DFT results

## quaternary Heusler CrFeCoGa in F-43m, Ni substituting for Cr, 1 in 8
r²SCAN results
remark: doubtful: the cells may be in different spin or electronic states, so their differences needn't come from the stated change
substitution energy: 1.5 eV

## tetragonal Ba2CdWO6 in I4/m, Ba-site Sr, 1-in-6 replacement
HSE results
substitution energy: 0.3 eV

## Mg2Cu3Ga in P63/mmc
GGA-PBEsol results
volume per atom: 14 Å³/atom

## rhombohedral Cu3Al4(11-20) surface in R3m, thickness t = 4.1 Å
r²SCAN results
remark: doubtful: the cells may differ in a second way, such as a distortion that only some of them made, so their differences needn't come from the stated change
surface energy σ: 1.2 J m⁻²